DFT results

Compound & Case & Method & Remark & Energy of the transition state relative to the neutral passivated site alone [eV] & Energy of the final state relative to the neutral passivated site alone [eV] \\
\hline
Ge DB backed by three Ge atoms near the Ge(001)/HfO$_{2}$ interface & 0.6 Å into the Ge from interface 1, the upper (001) face of Ge against HfO2, total charge 0, reaction: Ge-H → H in one of that atom's back bonds & DFT (r2SCAN) & one path at one site in one model; the bonds that change differ from those named; not checked against measurements & 0.42 & 0.29 \\